Calculated properties

Si DB (3 N back-bonds) with Sb on the Si site, Si$_3$N$_4$ on polar GaN, near-interface, 5.1 Å into the amorphous Si3N4 from interface 2, the N face, (000-1), of GaN against Si3N4 / HSE (remark: one site in one model; not checked against measurements) / passivation reaction energy (negative if exothermic) exchanging atoms with rhombohedral Sb and Si (Fermi level at mid-gap of GaN): 1.57 eV